Ti$_{2}$TaPt$_{3}$ (space group Imma), $\mathrm{Mn_{Ti}}$ (next to 8 Pt, 2 Ta and 2 Ti), substituted fraction x = 1/12 | DFT (r2SCAN) (remark: doubtful: the cells may be in different spin or electronic states, so their differences needn't come from the stated change) | cell length a 3.969 Å | cell parameter along the b axis 7.907 Å | c-axis length 11.90 Å | average of the 12 shortest interatomic distances from the doping site 2.799 Å | atomic volume change ΔΩ/Ω$_{0}$ 0.018 %
BeCd$_{3}$S$_{4}$ (space group I$\bar{4}$2m), $\mathrm{Zn_{Cd}}$ (site 2 of 2), substituted fraction x = 1/12 | DFT (r2SCAN) | cell length a 5.614 Å | c-axis length 11.01 Å | average of the 4 shortest interatomic distances from the doping site 2.357 Å | atomic volume change ΔΩ/Ω$_{0}$ -1.661 %
chalcopyrite cadmium silicon arsenide (space group I$\bar{4}$2d) | DFT (r2SCAN) | cell length a 5.922 Å | c-axis length 10.92 Å [measured: a = 5.884, c = 10.882 Å (chalcopyrite, 298 K)]
NbVO5 (space group C2) | DFT-PBEsol | cell length a 9.599 Å | cell parameter along the b axis 5.541 Å | c-axis length 9.228 Å
Mo$_{2}$V$_{2}$S$_{3}$Te$_{5}$ (space group P3m1), $\mathrm{Nb_{Mo}}$ (site 1 of 2), substituted fraction x = 1/6 | rVV10 | cell length a 3.481 Å | c-axis length 26.59 Å | average of the 6 shortest interatomic distances from the doping site 2.656 Å | atomic volume change ΔΩ/Ω$_{0}$ 0.686 %
L12 Pt$_{3}$Sn, $\mathrm{Ca_{Sn}}$, substituted fraction x = 1/8 | DFT (r2SCAN) | cell length a 4.028 Å | average of the 12 shortest interatomic distances from the doping site 2.873 Å | atomic volume change ΔΩ/Ω$_{0}$ 0.231 %
thortveitite-type indium disilicate, $\mathrm{Cu_{Si}}$, substituted fraction x = 1/6 | DFT (r2SCAN) | cell length a 6.617 Å | cell parameter along the b axis 8.693 Å | c-axis length 4.759 Å | average of the 4 shortest interatomic distances from the doping site 1.801 Å | atomic volume change ΔΩ/Ω$_{0}$ 1.371 %
Ti$_{4}$Ta$_{3}$NbC$_{8}$ (space group C2/m), $\mathrm{P_{C}}$ (site 2 of 4), 6.25% P-doped | DFT (r2SCAN) | cell length a 20.58 Å | cell parameter along the b axis 3.144 Å | c-axis length 5.446 Å | average of the 6 shortest interatomic distances from the doping site 2.357 Å | atomic volume change ΔΩ/Ω$_{0}$ 2.882 %
CrIrGa2 (space group Fm-3m), Ge substituting for Ga, 1 in 16 | DFT (r2SCAN) | cell length a 6.091 Å | average of the 8 shortest interatomic distances from the doping site 2.620 Å | atomic volume change ΔΩ/Ω$_{0}$ 0.491 %
Ti3Ta4NbC4 (space group P3m1), Sc substituting for Ti (site 1 of 3), 16.7% Sc | DFT (r2SCAN) | cell length a 3.103 Å | c-axis length 19.88 Å | average of the 3 shortest interatomic distances from the doping site 2.269 Å | atomic volume change ΔΩ/Ω$_{0}$ 1.512 %
Ga6P5As (space group P-4m2), S substituting for P (site 3 of 3), 1 in 20 | DFT (r2SCAN) | cell length a 3.895 Å | c-axis length 16.35 Å | average of the 4 shortest interatomic distances from the doping site 2.445 Å | atomic volume change ΔΩ/Ω$_{0}$ 0.184 %
defect chalcopyrite zinc gallium selenide | hybrid DFT (HSE06) | cell length a 5.596 Å | c-axis length 10.95 Å [measured: a = 5.496, c = 10.99 Å (thiogallate)]